Simulation summary

Calculations on CH2 on silicon-terminated tetragonal MoSi2(112) with a pre-existing CH3 coverage of 6.5 per nm² (1.24 nm² cell) with rev-vdW-DF2 (remark: this method missed its lab check on clean surfaces; the surface itself rearranges; the layer has a lower arrangement that the search missed; may include a further rebuilding of the surface) yield a ΔE_f [CH4(g)/H2(g) reference] of 0.87 eV and a change in E_ads with respect to the pristine surface (positive = less strongly bound) of 0.28 eV.

Calculations on gaseous MoCl2(NCMe)2 (name: bis(acetonitrile)dichloromolybdenum) with binary-encounter-Bethe (BEB) theory on G0W0 levels//ωB97X-D3(BJ) (remark: not checked against measurements) yield a total ionization cross section at an incident electron energy of 8 eV of 0.394 Å², a total ionization cross section at an incident electron energy of 10 eV of 1.53 Å², a total ionization cross section at an incident electron energy of 12 eV of 4.04 Å², a total ionization cross section at an incident electron energy of 15 eV of 7.86 Å², a total ionization cross section at an incident electron energy of 20 eV of 14.0 Å² and a total ionization cross section at an incident electron energy of 30 eV of 22.2 Å².

With PBEsol ΔSCF on r2SCAN+rVV10 geometries, we obtain for a surface Si atom (bonded to 3 N, and to C of the adsorbate; 0.2 Å below the adsorbate-free surface's top heavy atom; one of 2 alike) beside reacted MgCp2 (split into C5H5Mg (on N and Si) and C5H5 (on Si)) on pristine (0001) facet of β-phase Si3N4 (coverage 0.67 per nm²) (remark: its lab check passed, but had no case like this; the surface is metastable, as it has a lower form; other products may be lower) a Si 2p3/2 core ionization energy (relative to the vacuum level of the surface with no adsorbate, calibrated using one experimental peak) of 106.64 eV and a XPS chemical shift of Si 2p3/2 from the substrate component of -0.08 eV.

With LAK with a full core hole on r2SCAN geometries, we obtain for an O atom (neighbours In at 2.14 Å (which has 5 O), In at 2.19 Å (5 O), In at 2.31 Å (4 O), In at 2.54 Å (6 O); 2.1 Å from the defect) at an O vacancy (charge 0; the missing O was bonded to 3 In; nearest metals In at 1.9 Å, In at 2.0 Å, In at 2.5 Å, Zn at 3.0 Å and Zn at 3.1 Å) in non-crystalline In-Zn oxide of metal composition In:Zn = 2:1 (remark: such values missed their lab check; a learned potential made the glass) an E_onset(with defect) − E_onset(without defect) for the same atom's O K-edge absorption of -0.28 eV and an O K-edge absorption centroid shift relative to the same atom without the defect of 0.07 eV.

Calculations on the aqueous cleavage of the Ga-As bond of Ga(OH)2(H2O)-AsH2 (a cluster model of GaAs) by HF (4 further explicit waters, etchant at 1 mol/L, a path on which the metal first binds the new group) with ωB97M-V/C-PCM//B3LYP-D4 (remark: this method missed its lab check; includes the metal's uptake of water; the metal may hold too few waters) yield a ΔG_RC relative to isolated reactants (T = 25 °C) of -9.0 kJ mol⁻¹, a free energy of the Ga–F bond-forming transition state TS1 relative to the isolated reactants at 25 °C of 9.8 kJ mol⁻¹, a ΔG of the first intermediate (bond unbroken, new non-aqua ligand on the metal) vs. separated reactants at 25 °C of -38.1 kJ mol⁻¹, a G(TS2) − G(separated reactants) for H transfer at 25 °C of 53.4 kJ mol⁻¹, a ΔG of the second intermediate vs. separated reactants (bond intact, new ligand other than H2O on the metal, 25 °C) of 5.2 kJ mol⁻¹ and a ΔG_PC relative to isolated reactants (T = 25 °C) of -12.4 kJ mol⁻¹.

With rev-vdW-DF2, we obtain for the transition state for diffusion of N into the Si/Ti-terminated C54-TiSi2(131) surface (axes a < b < c, the most weakly bound atom of an adsorbed layer of 9.5 N atoms/nm² (7 per cell), with the others left on the surface, between its most stable site on the surface and that up to 2.15 Å deep) (remark: the layer reconstructs the surface, and other reconstructions may be lower) a perpendicular height of nitrogen measured from the outermost atoms of the clean surface of -0.80 Å, a distance from the nitrogen atom to its nearest silicon neighbor of 1.79 Å, a distance from the nitrogen atom to its nearest titanium neighbor of 2.04 Å, a distance from N to its nearest N neighbor in the adlayer of 2.69 Å and a QTAIM charge of N of -2.16 e.

With PBEsol (partly with r2SCAN force constants) + T-matrix and Boltzmann transport, we obtain for B_Ga in α-gallium oxide (charge +4, B relaxed off the site, no free-carrier scattering, 1e20 defects/cm³) (remark: the same calculation in r2SCAN missed its lab check on dopants that give free carriers; rough, as an atom is too loosely held to be harmonic) a mean inverse phonon lifetime at 1.5 THz from the defect mass difference alone of 0.18 ns⁻¹, a mean inverse phonon lifetime at 2 THz from the defect mass difference alone of 0.56 ns⁻¹, a mean inverse phonon lifetime at 3 THz from the defect mass difference alone of 2.9 ns⁻¹, a mean inverse phonon lifetime at 4 THz from the defect mass difference alone of 13 ns⁻¹, a mean inverse phonon lifetime at 6 THz from the defect mass difference alone of 48 ns⁻¹ and a mean inverse phonon lifetime at 8 THz from the defect mass difference alone of 50 ns⁻¹.

Calculations on an O atom (bonded to 2 In and 2 Zn; 2.48 Å from the defect) at an O vacancy holding two H (charge +2; as one H on metal and a hydroxyl; the missing O was bonded to 2 In and 2 Zn; nearest metals In at 2.1 Å, Zn at 2.1 Å, Zn at 2.4 Å, In at 2.8 Å and Zn at 3.0 Å) in non-crystalline In-Zn oxide of metal composition In:Zn = 1:2 with HSE06 on r2SCAN geometries (remark: such values missed their lab check; a learned potential made the glass) yield a NQCC C_Q for ¹⁷O of 1.81 MHz.

With optB88-vdW//rev-vdW-DF2, we obtain for the reaction IrF6(g) + Zn(C2H5)2(g) → Ir(s) + Zn(g) + 2 C2H2(g) + 6 HF(g) (remark: this method missed its lab check, putting depositions too far uphill) a reaction energy (electronic) of 0.61 eV, a Δ_rG at 200 °C, p_i = 1 bar for every gas of -4.35 eV, a Δ_rG at 300 °C, p_i = 1 bar for every gas of -5.31 eV and a Δ_rG at 400 °C, p_i = 1 bar for every gas of -6.27 eV.

Calculations on an O atom (bonded to 1 In, 1 Ga and 1 Zn; 2.95 Å from the defect) at an O vacancy holding one H (charge +1; as H on metal; the missing O was bonded to 2 In and 2 Ga; nearest metals Ga at 1.8 Å, Ga at 2.1 Å, In at 2.5 Å, In at 2.6 Å and In at 3.6 Å) in amorphous In-Ga-Zn-O (In:Ga:Zn = 3:2:1) with r2SCAN (remark: not checked against measurements; a learned potential made the glass; without the cell's charged background, about 0.2 eV higher per unit of positive charge; with the core hole its sign may differ) yield an initial-state chemical shift of the O 1s binding energy from its mean in the defect-free film of 0.03 eV and a change in the atom's initial-state O 1s binding energy on introducing the defect of 0.24 eV.

Calculations on the reaction HCOOH* → COOH* + H* on Ru(0001) precovered with 1.3 DMBD per nm² (1.59 nm² cell, dmbd: 2,3-dimethylbutadiene) with rev-vdW-DF2 (remark: this method missed its lab check on clean surfaces' barriers; any barrier to entering the layer is left out) yield a transition-state energy referenced to the vapor-phase reactant of -0.54 eV.

With HSE06 on r2SCAN geometries, we obtain for MgZnO2 (Pmc21) with Al on 12.5% of the Mg sites (2.6×10²¹ cm⁻³) (ordered alloy, periodic array of neutral dopants, at the undoped r2SCAN lattice, no spin-orbit coupling) (remark: not checked against measurements) a height of the Fermi level above the conduction band bottom for rigid-band doping of the pure crystal to the same free-electron density of 1.589 eV and an electronic density of states at E_F from the undoped band structure, rigidly filled with the same number of conduction electrons of 3.3e+21 per eV per cm³.

With RPBE, we obtain for C adatom over second-layer C, dangling bond backed by three Si, near the SiO2 interface on polar 4H-SiC (0.5 Å into the amorphous SiO2 from interface 1, the Si face, (0001), of 4H-SiC against SiO2, total charge 0, reaction: C• + HF → C-F + H) (remark: one path at one site in one model; a route with other bond changes is lower; the released atom ends up bonded, not free; an end point may not be fully relaxed; more than one step, with one saddle converged; not checked against measurements) an E_TS − E(DB⁰) − E(HF, gas) of 1.77 eV.

Calculations on copper diffusion by exchange with a vacancy in OsAl in Pm-3m (on Os's site, paired with a vacancy of Os, rich limits set by the pure elements or spontaneous vacancies, ignoring other compounds) with RPBE on r2SCAN geometries (remark: the same calculation in r2SCAN missed its lab check; an upper bound; diffusion in real samples may be far faster) yield an E_a for diffusion, equilibrium c_v, Os-rich of 3.90 eV and an E_a for diffusion, equilibrium c_v, Al-rich of 3.17 eV.

Calculations on Zn at the Mo/TaN coincidence phase boundary, (110) plane of Mo against the Ta-terminated (0001) plane of WC-type TaN (one solute atom per 1.05 nm², matched at 15:14 surface cells, rotated by 0.4°, TaN strained by 1.4% and -0.7%) with r2SCAN (remark: not checked against measurements; an idealized interface, with no sites tried inside the TaN; the host has moments that may be an artifact) yield a solute free-surface segregation energy, TaN fracture surface vs bulk Mo substitutional site (negative if favourable) of -1.13 eV.

Calculations on the antipolar Pbca phase of HfO2 with Y substituted on 6.25% of the cation sites and 1.56% of the O sites vacant for charge compensation (clamped to the polar phase's (001) plane at -3% biaxial strain, in its own lowest orientation, one quasi-random Hf30Y2O63 cell) with LDA (remark: not checked against measurements) yield a smallest pseudocubic lattice constant of 4.843 Å, an intermediate edge length of the pseudocubic cell of 5.038 Å and a longest edge of the pseudocubic cell of 5.244 Å.

With DD-PBE0 on HSE06 geometries, we obtain for Si on B's site next to a vacancy of B in BN in F-43m (charge +1, spin 3/2, about Cs symmetry, nucleus: N with 3 B at 1.52 to 1.53 Å, 2.85 Å from the atom with the most spin, mean of 2 alike) an a_iso(¹⁴N) of 14.9 MHz, an axial part b of the ¹⁴N hyperfine interaction (A∥ = a_iso + 2b) of 12.1 MHz, a ¹⁴N nuclear quadrupole coupling constant of 2.90 MHz and a N↑ − N↓ in the atom's Voronoi cell of 0.687 electrons.

Calculations on gaseous AlH3(py) (name: trihydrido(pyridine)aluminium) with G0W0@ωB97X-D3(BJ)//ωB97X-D3(BJ) yield an ionization energy of occupied level 1, counted from the highest, degenerate levels grouped of 9.8 eV.

With r2SCAN, we obtain for polar orthorhombic (Pca21) Hf0.5Zr0.5O2 with Ta on 12.5% of the cation sites and N on 6.25% of the anion sites (stress-free, one quasi-random Hf14Zr14Ta4O60N4 cell, single domain, axis 1 the long one and 3 along the polarization as counted from fluorite) (remark: not checked against measurements) a 33 component of the piezoelectric strain tensor d of -0.9 pm/V, a 31 component of the piezoelectric strain tensor d of -5.0 pm/V, a 32 component of the piezoelectric strain tensor d of -2.3 pm/V, a 15 component of the piezoelectric strain tensor d of -4.7 pm/V, a 24 component of the piezoelectric strain tensor d of 8.1 pm/V and a piezoelectric strain coefficient d33,f of a laterally clamped film, along c of -2.95 pm/V.

Calculations on Ta on Hf's site next to a vacancy of O in HfZrO4 in Pc (polar orthorhombic phase, Hf and Zr in alternate (001) planes, charge +1, on the O site with 2 Hf at 2.13 to 2.25 Å and 2 Zr at 2.13 to 2.26 Å, atom: Hf with 6 O at 2.01 to 2.23 Å, 2.3 Å from the defect) with r2SCAN ΔSCF (remark: such values missed their lab check, which had only other elements; the frozen core may make Hf's shifts 10 to 20% too large) yield a Hf 4f core-level shift relative to the perfect crystal of -0.31 eV, an initial-state Hf 4f binding-energy shift with respect to the pristine crystal of -0.06 eV and a core-hole screening component of the hafnium 4f XPS chemical shift vs. the defect-free crystal of -0.25 eV.

Calculations on a free-standing (011) film of 10 cation layers cut from polar orthorhombic (Pca21) ZrO2 (polar axis c, bare) with r2SCAN+rVV10 (remark: not checked against measurements; it may have no barrier to the lower form; only metastable) yield an average bond length in cation layer 1 from the positive polar surface of 2.040 Å, an average bond length in cation layer 2 from the positive polar surface of 2.132 Å, an average bond length in cation layer 3 from the positive polar surface of 2.137 Å, an average bond length in cation layer 4 from the positive polar surface of 2.139 Å, an average bond length in cation layer 5 from the positive polar surface of 2.133 Å and an average bond length in cation layer 6 from the positive polar surface of 2.133 Å.

Calculations on the reaction of Br2 with AlCl2(AsH2)(H2O) in water to give AsH2Br and AlBrCl2(H2O) (undissociated molecules at 1 mol/L in pure water, no explicit solvent) with ωB97M-V/C-PCM//B3LYP-D4 (remark: checked against only a few measurements) yield a Δ_rG(25 °C) of -240.1 kJ mol⁻¹.

With r2SCAN+rVV10, we obtain for the reaction W-O + NH3 → W-NH2 + H-O of one molecule with one W-O bond in WO3 with an amorphous structure (at one 1.83 Å bond picked for a low product, with the attacked W bonded to 6 O, and the leaving O to 2 W at an angle of 112° to the bond, with the molecule beside it, before it reacts) (remark: a learned potential made the glass; other bonds change too; its cells are open ones, with large voids) a partial charge of the attacked tungsten from Bader analysis of 3.03 e, a q_Bader(leaving O) of -1.04 e, an atoms-in-molecules (AIM) net charge of the molecule's nitrogen of -1.23 e and a net atomic charge of the transferred H from Bader analysis of 0.51 e.

Calculations on a nearest-neighbor Sc_Ga–N_i pair in gallium nitride (charge 0, spin 1/2, about C1 symmetry, nucleus: Sc with 5 N at 2.01 to 2.16 Å, part of the defect, 2.01 Å from the atom with the most spin) with PBEsol on HSE06 geometries (remark: not checked against measurements) yield an e²qQ/h of ⁴⁵Sc of 23.1 MHz.